Computed values

Formula & Space group & Case & Method & Remark & Result \\
\hline
BaPdCl4 & Pbcn & (010) surface, 18.6 Å film & r²SCAN+D3(BJ) & - & electron affinity χ 4.2 eV \\
U2Ni2In & P4/mbm & - & PBEsol & doubtful: the average over energy may be far from the value at the Fermi level itself, and can even change the other way & near-EF spin polarization 54.34 % \\
Ir2Co & C2/m & (100) surface, 14.0 Å film & r²SCAN+rVV10 & doubtful: it includes the strain energy of another functional's geometry & specific surface energy 3.4 J/m² \\
Y7Pt2Se2 & Imm2 & (010) surface, slab thickness = 15.1 Å & PBEsol & - & specific surface energy 1.6 J/m² \\
GeSiC & I-4m2 & gallium-on-silicon substitution (Ga_Si), 1 of 10 replaced & HSE06 & - & substitutional energy -0.4 eV \\
La2Sn2O7 & Fd-3m & Fe substituting for Sn, 1 in 8 & r2SCAN & - & substitutional energy 2.4 eV \\
Pt2AgSn4 & R-3m & neutral platinum antisite on the tin site (Pt_Sn) (6-fold site), 28-atom supercell, referenced to the pure elements & AM05 & doubtful: it includes the strain energy of another functional's geometry & energy of formation 1.2 eV \\
MgPd3Cu2 & P-3m1 & (10-10) surface, slab thickness = 11.1 Å & r2SCAN & - & specific surface energy 1.7 J/m² \\
VW3CN3 & P3m1 & neutral nitrogen self-interstitial (N_i), periodic cell with 32 atoms & optB86b-vdW & - & electronic DOS in a window of about ±0.4 eV centered on the Fermi energy 0.336 states/eV per atom \\
Ni2Si & - & (100)-oriented slab, with a thickness of about 8 Å & PBEsol+DMFT & - & long-time d-shell moment in the paramagnet (maximum over sites) 0.047 Bohr magnetons; maximum instantaneous local moment of a d shell 0.983 Bohr magnetons; m*/m_band 1.234 \\
Mg2InSbN4 & Pmn2_1 & bismuth-on-antimony substitution (Bi_Sb), 1 of 4 replaced & HSE06 & - & computed largest Eg near the Fermi energy 1.982 eV; computed E_LUMO − E_HOMO 1.982 eV \\
HfNi2Si3 & C2/m & - & HSE06 & - & electronic DOS in a window of about ±0.4 eV centered on the Fermi energy 0.258 states/eV per atom \\
Sc2Rh4ZnSn & R-3m & (10-10) surface, slab thickness = 3.8 Å & vdW-DF & - & vacuum work function 3.5 eV \\
Sr2Ta2O7 & C2/m & - & OFR2 & - & me* 0.55 m_0 \\
Sc4C2Bi & R-3m & - & vdW-DF-C09 & doubtful: it includes the strain energy of another functional's geometry & formation energy -0.7 eV/atom \\
CrPt5As & P4/mmm & Al substituting for Pt (12-fold site), 1 in 20 & PBEsol & - & electronic DOS in a window of about ±0.4 eV centered on the Fermi energy 0.754 states/eV per atom; near-EF spin polarization 59.18 %; total spin magnetic moment of the cell 13.23 Bohr magnetons; maximum local spin moment 2.914 Bohr magnetons \\